{"formula": "Zn7S5SeTe", "sg": "No. 160", "case": "+1.5% [0001] uniaxial strain", "xc": "r²SCAN", "volume [Å³/atom]": 21.4}
{"formula": "NiPtSi2", "sg": "No. 26", "xc": "vdW-DF-C09", "volume [Å³/atom]": 13.6}